Simulation summary

1. Al8Ir2Si in #12: r²SCAN Fermi-level density of states g(EF) in the presence of SOC 0.21 per eV per atom, cohesive energy Ec including the spin-orbit interaction 4.68 eV per atom